Computed values

| Compound | Case | Theory | Remark | Result |
|---|---|---|---|---|
| a-In–Ga–Zn–O with cation ratio In:Ga:Zn = 2:1:1 | O atom (bonded to 3 In; 3.12 Å from the defect) at interstitial H (charge -1; as H on metal; nearest metals Zn at 1.7 Å, Zn at 1.8 Å, In at 2.1 Å, In at 3.1 Å and In at 3.3 Å) | LAK on r²SCAN geometries | such values missed their lab check; a learned potential made the glass; usually not the lowest form at this charge | ¹⁷O QCC (C_Q) 3.10 MHz |
| a-In–Ga–Zn–O with cation ratio In:Ga:Zn = 10:1:1 | O atom (bonded to 2 In and 1 Ga; 3.21 Å from the defect) at interstitial H (charge +1; as a hydroxyl; nearest metals In at 2.6 Å, In at 2.7 Å, In at 2.8 Å, Ga at 3.0 Å and In at 3.2 Å) | HSE06 on r²SCAN geometries | such values missed their lab check; a learned potential made the glass | ¹⁷O QCC (C_Q) 5.17 MHz |
| amorphous In-Ga-Zn oxide (In:Ga:Zn = 1:2:1) | O atom (bonded to 1 In, 1 Ga and 1 Zn; 3.82 Å from the defect) at interstitial H (charge +1; as a hydroxyl; nearest metals Zn at 2.3 Å, Ga at 2.5 Å, In at 2.7 Å, Zn at 2.8 Å and Ga at 3.0 Å) | HSE06 on r²SCAN geometries | such values missed their lab check; a learned potential made the glass; includes a lasting rearrangement of the glass | ¹⁷O QCC (C_Q) 5.27 MHz |
| amorphous-phase In2O3 | O atom (bonded to 3 In; 3.09 Å from the defect) at an O vacancy (charge 0; the missing O was bonded to 3 In; nearest metals In at 1.9 Å, In at 2.4 Å, In at 3.1 Å, In at 3.7 Å and In at 3.8 Å) | LAK on r²SCAN geometries | such values missed their lab check; a learned potential made the glass; the structure isn't a minimum in HSE06; it may ionize in a larger cell; includes a lasting rearrangement of the glass | ¹⁷O QCC (C_Q) -4.30 MHz |
| a-InGaZnO4 at a low density of 5.53 g/cm³ | O atom (bonded to 2 In and 1 Zn at 1.90 to 2.07 Å), pristine structure from quench run 8 | r²SCAN with semicore states | such values missed their lab check; a learned potential made the glass | ¹⁷O QCC (C_Q) 5.22 MHz |
| a-In–Ga–Zn–O with cation ratio In:Ga:Zn = 2:1:2 | O atom (bonded to 2 In and 1 Zn; 3.54 Å from the defect) at interstitial H (charge -1; as H on metal; nearest metals Zn at 1.8 Å, In at 1.8 Å, Zn at 3.0 Å, Ga at 3.0 Å and In at 3.0 Å) | HSE06 on r²SCAN geometries | such values missed their lab check; a learned potential made the glass; usually not the lowest form at this charge; includes a lasting rearrangement of the glass | ¹⁷O QCC (C_Q) 6.27 MHz |
| a-In–Ga–Zn–O with cation ratio In:Ga:Zn = 2:2:1 | O atom (bonded to 1 In, 1 Ga and 1 Zn at 1.88 to 2.06 Å), pristine structure from quench run 4 | r²SCAN with semicore states | such values missed their lab check; a learned potential made the glass | ¹⁷O QCC (C_Q) 4.81 MHz |
| amorphous In-Ga oxide (In:Ga = 1:5) | O atom (bonded to 1 In and 2 Ga; 3.93 Å from the defect) at interstitial H (charge +1; as a hydroxyl; nearest metals Ga at 2.5 Å, Ga at 2.5 Å, Ga at 2.7 Å, Ga at 2.8 Å and Ga at 3.1 Å) | DFT-r2SCAN | such values missed their lab check; a learned potential made the glass | ¹⁷O QCC (C_Q) 5.66 MHz; electric field gradient asymmetry parameter 0.20 |
| a-In–Ga–Zn–O with cation ratio In:Ga:Zn = 3:1:1 | O atom (bonded to 4 In at 2.13 to 2.19 Å), pristine structure from quench run 1 | DFT-r2SCAN | such values missed their lab check; a learned potential made the glass | ¹⁷O QCC (C_Q) 2.37 MHz; electric field gradient asymmetry parameter 0.77 |
| a-In–Ga–Zn–O with cation ratio In:Ga:Zn = 1:1:2 | O atom (bonded to 3 In and 1 Zn; 3.48 Å from the defect) at interstitial H (charge -1; as H on metal; nearest metals Ga at 1.6 Å, Zn at 1.9 Å, Zn at 2.3 Å, In at 3.0 Å and Zn at 3.2 Å) | LAK on r²SCAN geometries | such values missed their lab check; a learned potential made the glass; usually not the lowest form at this charge; includes a lasting rearrangement of the glass | ¹⁷O QCC (C_Q) -1.30 MHz |
| amorphous-phase Ga2O3 | O atom (bonded to 3 Ga at 1.85 to 1.99 Å) (the lower in coupling of 2 such), pristine structure from quench run 3 | r²SCAN with semicore states | such values missed their lab check; a learned potential made the glass; the sign means little, as η is near 1 | ¹⁷O QCC (C_Q) -4.89 MHz |
| a-In–Ga–Zn–O with cation ratio In:Ga:Zn = 4:1:1 | O atom (neighbours Ga at 1.86 Å (which has 4 O), Zn at 2.12 Å (4 O), In at 2.16 Å (5 O), Zn at 2.18 Å (4 O); 2.54 Å from the defect) at an O vacancy (charge +2; the missing O was bonded to 1 In, 1 Ga and 2 Zn; nearest metals In at 2.3 Å, Zn at 2.4 Å, Zn at 2.5 Å, Ga at 3.1 Å and Zn at 3.2 Å) | HSE06 on r²SCAN geometries | such values missed their lab check; a learned potential made the glass; includes a lasting rearrangement of the glass; the sign means little, as η is near 1 | ¹⁷O QCC (C_Q) 2.91 MHz; electric field gradient asymmetry parameter 0.90 |
| amorphous oxide of In and Zn in the atomic ratio 1:3 | O atom (bonded to 3 In and 1 Zn; to 2 In and 1 Zn without the defect; 3.57 Å from the defect) at an O vacancy (charge +2; the missing O was bonded to 4 In; nearest metals In at 2.2 Å, In at 2.5 Å, In at 2.6 Å, In at 2.6 Å and Zn at 2.9 Å) | LAK on r²SCAN geometries | such values missed their lab check; a learned potential made the glass | ¹⁷O QCC (C_Q) -2.19 MHz |
| amorphous oxide of Ga and Zn in the atomic ratio 1:1 | O atom (bonded to 1 Ga and 2 Zn; 2.70 Å from the defect) at an O vacancy (charge 0; the missing O was bonded to 1 Ga and 2 Zn; nearest metals Ga at 1.4 Å, Zn at 1.6 Å, Zn at 2.2 Å, Ga at 3.1 Å and Ga at 3.5 Å) | DFT-r2SCAN | such values missed their lab check; a learned potential made the glass | ¹⁷O QCC (C_Q) 4.86 MHz; electric field gradient asymmetry parameter 0.67 |
| a-In–Ga–Zn–O with cation ratio In:Ga:Zn = 3:1:2 | O atom (bonded to 2 In and 2 Zn at 2.01 to 2.23 Å), pristine structure from quench run 7 | DFT-r2SCAN | such values missed their lab check; a learned potential made the glass | ¹⁷O QCC (C_Q) 1.58 MHz; electric field gradient asymmetry parameter 0.56 |
| amorphous In-Ga-Zn oxide (In:Ga:Zn = 5:1:3) | O atom (bonded to 3 In and 1 Zn at 1.98 to 2.26 Å), defect-free, quenched sample 4 | HSE06 on r²SCAN geometries | such values missed their lab check; a learned potential made the glass | ¹⁷O QCC (C_Q) 2.40 MHz |